Within HSE06, Pb5STe3Se (Imm2) is found to have a calculated density of 7.964 g/cc, an average nearest-neighbor distance ⟨d_NN⟩ of 3.111 Å, a lattice parameter a of 4.469 Å, a unit-cell edge length b of 6.363 Å, a unit-cell parameter c of 22.44 Å and a mean bond length at the Se site for 6-fold coordination of 3.142 Å.
Within HSE06, Fe3 Ga1 Sn2 (P6/mmm) (remark: doubtful) is found to have a highest spin magnetic moment among all atomic sites of 2.831 μ_B.
An atomically thin sheet of S4 Sn1 Ta1 (P2_1/m) (2 layers) was studied in HSE06+D3(BJ), where its calculated bandgap energy equals 0.00 eV.
Within HSE06, Ga replacing Si in Ir1 La1 N1 Si1 (P4/nmm) (1 in 8) is found to have a density of electronic states g(E) within roughly 0.4 eV on either side of the Fermi level of 0.256 states/eV per atom.